## free-standing (100) slab of polar orthorhombic (Pca21) Hf$_{0.5}$Zr$_{0.5}$O$_{2}$ with 6 cation layers, polar c axis, alternate Hf and Zr layers, 1 × 2 in-plane cell, bare surfaces, 2 Ga-for-Hf substitution and 1 O vacancy per 51 Å² cell, dopants in the next-to-outermost cation plane at the face that had the lower vacuum level before doping
PBEsol on r2SCAN+rVV10 geometries results
remark: not checked against measurements; the doped film is only metastable
solution energy (taking up β-Ga2O3 and giving off monoclinic HfO2): 0.426 eV per Ga
change on doping in the vacuum-level step (face with the higher vacuum level before doping minus face with the lower vacuum level before doping): -0.04 eV

## β-Si3N4 (P63/m), Mg on Si's site next to Ti on Si's site, net spin 1 μB at charge +1 and 0 μB at charge 0
HSE06 results
remark: such values missed their lab check
effective phonon energy (charge +1, along the +1/0 configuration coordinate): 54 meV
relaxation energy (charge 0, from the geometry of charge +1): 0.84 eV
Huang Rhys factor (charge 0, from the geometry of charge +1): 11
effective phonon energy (charge 0, along the +1/0 configuration coordinate): 67 meV
emission width at 0 K (electron capture at charge +1): 0.64 eV

## a Ge dangling bond (backed by three Si) near the interface of SiO2 on relaxed Si0.75Ge0.25(001), 0.5 Å into the Si0.75Ge0.25 from interface 2, total charge 0, reaction: Ge• + HF → Ge-F + H
HSE06 results
remark: one path at one site in one model; the released atom ends up bonded, not free; not checked against measurements
energy of the initial state relative to the neutral dangling bond alone and HF in the gas: 0.02 eV
energy of the transition state relative to the neutral dangling bond alone and HF in the gas: 1.34 eV

## Cu replacing In near the interface of an amorphous HfO$_{2}$ layer on amorphous In$_{3}$GaZn$_{2}$O$_{8}$, at a depth of 0.6 Å in amorphous In$_{3}$GaZn$_{2}$O$_{8}$ from interface 2, 6-fold coordinated by O
TASK results
remark: one site in one model; includes a wider rearrangement of the stack; involves a charge at which the stack's own anions bond to each other; not converged with the cell's size; a broken-symmetry spin state
effective correlation energy U (charge +1): -1.12 eV

## Al$_{7}$GaN$_{8}$ (Cm, monoclinic), substitutional B impurity at the Ga site, alloy with ordered site occupancies
HSE06 results
highest stable charge: 1 e
lowest stable charge: 0.00 e

## bond scission in a free Fe(CO)$_{4}$(PF$_{3}$) molecule to form Fe(CO)$_{4}$ and PF$_{3}$
PBE0-D3(BJ)//ωB97X-D3(BJ) results
remark: not checked against measurements; the double hybrid and the other functionals disagree; a ground state's spin is unsure
bond dissociation energy at 0 K: 1.55 eV

## InGaZnO$_{4}$ quenched into the amorphous state at 270 K ps⁻¹, O atom (bonded to 3 In and 1 Ga; to 2 In and 1 Ga without the defect; 3.56 Å from the defect) at an O vacancy holding one H (charge -1; as H on metal; the missing O was bonded to 1 In, 1 Ga and 2 Zn; nearest metals Ga at 1.7 Å, Zn at 1.9 Å, In at 2.1 Å, Zn at 2.2 Å and Zn at 3.4 Å)
r2SCAN results
remark: not checked against measurements; a learned potential made the glass; metals trap two of the electrons, and in HSE06 such forms are almost never as stable as charge +1; without the cell's charged background, about 0.2 eV higher per unit of positive charge; with the core hole its sign may differ
initial-state O 1s binding-energy shift (relative to its element's mean in the defect-free film): -0.03 eV
initial-state O 1s binding-energy shift (relative to the same atom without the defect): 0.00 eV

## ZrO$_{2}$ (amorphous), reaction Zr-O + H2S → Zr-SH + H-O of one molecule with one Zr-O bond, at one 1.96 Å Zr–O bond picked for a low product, with the attacked Zr bonded to 6 O, and the leaving O to 2 Zr at 146° to the bond, with the molecule next to it before reaction
r2SCAN+rVV10 results
remark: a learned potential made the glass; other bonds change too
distance from the attacked Zr to the leaving O: 2.07 Å
distance from the attacked Zr to the molecule's S: 2.80 Å
distance from the molecule's S to the transferred H: 1.33 Å
distance from the leaving O to the transferred H: 2.24 Å